Calculated properties

r2SCAN run on rhombohedral Ag5Al2(10-11) surface in R-3m, #166, d_slab = 5.0 Å (remark: doubtful: the cells may differ in a second way, such as a distortion that only some of them made, so their differences needn't come from the stated change) finished: E_vac − EF = 4.26 eV
r²SCAN+SOC run on rhombohedral ordered Ba0.5Sr0.5F(11-20) surface in R-3m, #166, d_slab = 11.0 Å finished: E_vac − EF = 2.17 eV
r2SCAN run on Ti2NiAl3, film, in (10-10) orientation,, thickness: approx. 9 Å, indexing: ordered cell, substitution: Si for outermost Al (remark: doubtful) finished: E_vac − EF = 4.05 eV
HSEsol run on tetragonal Zr8Au(001) surface in I4/mmm, #139, d_slab = 4.2 Å finished: E_vac − EF = 3.69 eV